Simulation summary

1. Hf₂AsN₂ (P3̄m1): r2SCAN volumetric mass density 10.06 g cm⁻³, cohesive energy per atom 6.56 eV/atom, Fermi-level density of states 0.25 per eV per atom
2. MgGeP₂ (I4̄2d): r2SCAN+rVV10 volumetric mass density 3.01 g cm⁻³, energy above the lowest-energy combination of other phases 11 meV/atom, cohesive energy per atom 3.63 eV/atom; vs expt.: MgGeP2 (sphalerite, F-43m): density = 2.92 g/cm³ (298 K, X-ray)
3. Li₂Cu₈Sn₃ (P3̄m1): r2SCAN+rVV10 volumetric mass density 7.82 g cm⁻³, cohesive energy per atom 3.65 eV/atom, Fermi-level density of states 0.259 per eV per atom
4. WRe (Cmme): r2SCAN volumetric mass density 20.01 g cm⁻³, energy above the lowest-energy combination of other phases 136 meV/atom, cohesive energy per atom 7.63 eV/atom, Fermi-level density of states 0.77 per eV per atom
5. Mn3Ge (I4mm): r2SCAN volumetric mass density 7.16 g cm⁻³, energy above the lowest-energy combination of other phases 27 meV/atom, Fermi-level density of states 0.50 per eV per atom
6. Ag₂Te₃O₈ (P1̄): r2SCAN volumetric mass density 6.18 g cm⁻³, cohesive energy per atom 3.49 eV/atom
7. RbBa₆SrBi₃Te₃ (R3): r2SCAN+rVV10 volumetric mass density 5.77 g cm⁻³, energy above the lowest-energy combination of other phases 30 meV/atom, cohesive energy per atom 3.74 eV/atom
8. La₂BiN (P4/nmm): r2SCAN+rVV10 volumetric mass density 7.57 g cm⁻³, energy above the lowest-energy combination of other phases -47 meV/atom, cohesive energy per atom 5.47 eV/atom, Fermi-level density of states 0.06 per eV per atom